Calculated properties

Experiment gives Rh2P (Fm-3m) a density of 9.13 g/cm³ (cubic) and a = 5.51 Å (fluorite type). When antifluorite Rh2P is calculated with GGA-PBEsol, the mass per unit volume is 9.542 g/cm^3, the nearest-neighbor distance averaged over all atoms is 2.374 Å, the cell length a is 5.483 Å and the average nearest-neighbor distance at the 4-coordinate Rh site is 2.374 Å.